Computed values

Crystal; Symmetry; Case; Method; Result
Ba3NiRu2O9 (barium nickel ruthenium oxide); P6_3/mmc; (0001) slab, terminated by half a layer of Ni, with BaO3 beneath; r2SCAN+U; "sphere-integrated magnetisation of the outermost nickel atoms 1.49 Bohr magnetons; sphere-integrated magnetisation of the outermost ruthenium atoms 1.29 Bohr magnetons"
Ni4Nb2O9; Pbcn; (001) surface, ending in half a plane of Ni over O, O, O, Nb, Ni, 3 O, Ni, Nb, O, O, O and 2 Ni; r2SCAN+U; sphere-integrated magnetisation of the outermost nickel atoms 1.55 Bohr magnetons
RbYbS2 (rubidium ytterbium sulfide); R-3m; (10-11) slab, terminated by half a layer of S, with half a layer of Yb, half a layer of S and Rb beneath; r2SCAN+rVV10; sphere-integrated magnetisation of the outermost ytterbium atoms 0.71 Bohr magnetons
Zr-Ti-Al compound Zr2TiAl; Fm-3m; (110) slab, Zr2TiAl-terminated, with Zr2TiAl beneath; r2SCAN; sphere-integrated magnetisation of the outermost titanium atoms 1.60 Bohr magnetons
RbGdS2 (rubidium gadolinium sulfide); R-3m; (10-11) slab, terminated by half a layer of Rb, with S beneath; r2SCAN+rVV10; sphere-integrated magnetisation of the outermost gadolinium atoms 6.96 Bohr magnetons
AgCuNi2F8 (silver copper nickel fluoride); Cmmm; (110) slab, terminated by half a layer of AgCu, with 2 F beneath; r2SCAN; "sphere-integrated magnetisation of the outermost silver atoms 0.47 Bohr magnetons; sphere-integrated magnetisation of the outermost copper atoms 0.73 Bohr magnetons; sphere-integrated magnetisation of the outermost nickel atoms 1.65 Bohr magnetons"
C14H9CuNO5; P21; (100) surface, ending in H (out of C3H3) over H (out of CH), 2 C (out of C3H2), H, CH2 (out of C3H2), N, C, C (out of CH), C3H2 (out of C3H3) and C; r2SCAN+rVV10; sphere-integrated magnetisation of the outermost copper atoms 0.69 Bohr magnetons
alpha-CoSO4; -; (110) slab, O-terminated, with S and 2 O beneath; r2SCAN+U; sphere-integrated magnetisation of the outermost cobalt atoms 2.54 Bohr magnetons
Sr6YFe(BO3)6; R-3; (11-20) slab, SrO-terminated, with Sr beneath; r2SCAN+U; sphere-integrated magnetisation of the outermost iron atoms 4.01 Bohr magnetons
Ca2Mn3O8; C2/m; (110) surface, ending in O over O and Ca; r2SCAN+U; sphere-integrated magnetisation of the outermost manganese atoms 2.39 Bohr magnetons
Mn; P4_132; (110) slab, terminated by half a layer of Mn, with Mn beneath; r2SCAN; sphere-integrated magnetisation of the outermost manganese atoms 4.17 Bohr magnetons
NiCu; R-3m; (01-12) surface, ending in NiCu over NiCu; r2SCAN; sphere-integrated magnetisation of the outermost nickel atoms 0.90 Bohr magnetons
Cr3C2; Cmcm; (001) surface, ending in half a plane of CrC over Cr; r2SCAN; sphere-integrated magnetisation of the outermost chromium atoms 1.93 Bohr magnetons
Cu2(PO4)F; C2/c; (001) slab, terminated by half a layer of Cu, with OF, 2 O, Cu, O, P, P, O, Cu, 2 O, OF and 2 Cu beneath; r2SCAN; sphere-integrated magnetisation of the outermost copper atoms 0.64 Bohr magnetons
NiAu2F8; P21/c; (011) surface, ending in F over F, Au, F and F; r2SCAN+U; sphere-integrated magnetisation of the outermost nickel atoms 1.73 Bohr magnetons
ScCrF6 (scandium chromium fluoride); Fm-3m; (100) slab, F-terminated, with ScCrF4 beneath; r2SCAN+U; sphere-integrated magnetisation of the outermost chromium atoms 2.32 Bohr magnetons